According to r2SCAN meta-GGA, V at the (11-22)[1-100] symmetric tilt grain boundary of hcp Ru (most stable site, solute coverage of 1 atom per 0.95 nm²) has a distance from the V solute to the nearest Ru atom of 2.44 angstrom, a net atomic charge of the V solute (Bader) of 1.15 e and a V_Vor(V solute) of 13.7 Å^3.